| Formula | Symmetry | Functional | Magnetization M [μB per atom] |
|---|---|---|---|
| FeSrO4 | I4_1/a | DFT (r2SCAN) | 0.00 |